Computed values

According to r²SCAN, a Zn atom (neighbours O at 1.94, 1.95, 2.09 and 2.26 Å; nearest metal Zn at 2.78 Å; 2.32 Å from the defect) at an O vacancy (charge +1; the missing O was bonded to 4 Zn; nearest metals Zn at 1.8 Å, Zn at 2.3 Å, Zn at 2.5 Å, Zn at 2.7 Å and Zn at 3.1 Å) in amorphous Ga-Zn oxide (Ga:Zn = 1:5) (remark: not checked against measurements; a learned potential made the glass; it may ionize in a larger cell; the isotropic part lacks core polarization; this form is never the stable one in HSE06) has a ⁶⁷Zn isotropic hf coupling of 12.3 MHz, a principal ⁶⁷Zn hyperfine coupling constant of smallest magnitude of 10.3 MHz, an intermediate-magnitude principal component of the zinc-67 hyperfine interaction of 11.4 MHz and a largest-magnitude principal value of the ⁶⁷Zn hyperfine tensor of 15.2 MHz.

According to HSE06 on r2SCAN geometries, a Zn atom (neighbours O at 1.90, 2.01 and 2.04 Å; H at 1.63 Å; nearest metal Zn at 2.68 Å; 1.63 Å from the defect) at an O vacancy holding one H (charge 0; as H on metal; the missing O was bonded to 1 In, 1 Ga and 2 Zn; nearest metals Zn at 1.7 Å, In at 2.1 Å, Ga at 2.3 Å, Zn at 2.4 Å and In at 3.4 Å) in InGaZnO4 (amorphous, quench rate = 270 K/ps) (remark: not checked against measurements; a learned potential made the glass; it may ionize in a larger cell; the isotropic part lacks core polarization; this form is never the stable one in HSE06) has a ⁶⁷Zn isotropic hf coupling of 92.0 MHz, a principal ⁶⁷Zn hyperfine coupling constant of smallest magnitude of 88.0 MHz, an intermediate-magnitude principal component of the zinc-67 hyperfine interaction of 89.0 MHz and a largest-magnitude principal value of the ⁶⁷Zn hyperfine tensor of 101 MHz.

According to HSE06 on r2SCAN geometries, a Zn atom (neighbours O at 1.95, 1.99, 2.09, 2.13 and 2.43 Å; nearest metal Zn at 2.95 Å; 2.4 Å from the defect) at interstitial H (charge 0; as H on metal; nearest metals Zn at 1.8 Å, Zn at 2.4 Å, Ga at 2.7 Å, Ga at 2.8 Å and In at 3.3 Å) in In-Ga-Zn oxide (amorphous, 1:3:6 metal atomic ratio) (remark: a learned potential made the glass; the structure isn't a minimum in HSE06; the isotropic part lacks core polarization; this form is never the stable one in HSE06) has a ⁶⁷Zn isotropic hf coupling of -13.3 MHz, a principal ⁶⁷Zn hyperfine coupling constant of smallest magnitude of -12.2 MHz, an intermediate-magnitude principal component of the zinc-67 hyperfine interaction of -13.4 MHz and a largest-magnitude principal value of the ⁶⁷Zn hyperfine tensor of -14.2 MHz.

At the r²SCAN level, a Zn atom (neighbours O at 1.92, 1.97, 2.03 and 2.03 Å; nearest metal Zn at 2.85 Å; 5.23 Å from the defect) at an O vacancy (charge +1; the missing O was bonded to 1 Ga and 3 Zn; nearest metals Ga at 2.0 Å, Zn at 2.2 Å, Zn at 2.3 Å, Zn at 2.7 Å and Zn at 3.3 Å) in amorphous Ga-Zn mixed oxide with a molar Ga-to-Zn ratio of 1:2 (remark: not checked against measurements; a learned potential made the glass; the isotropic part lacks core polarization; this form is never the stable one in HSE06) shows a ⁶⁷Zn isotropic hf coupling of 8.6 MHz, a principal ⁶⁷Zn hyperfine coupling constant of smallest magnitude of 8.3 MHz, an intermediate-magnitude principal component of the zinc-67 hyperfine interaction of 8.4 MHz and a largest-magnitude principal value of the ⁶⁷Zn hyperfine tensor of 9.1 MHz.